{"compound": "tetragonal MnCo2Ir2ZnGa2", "space_group": "No. 99", "method": "BEEF-vdW", "magnetic moment [μB/atom]": 0.56}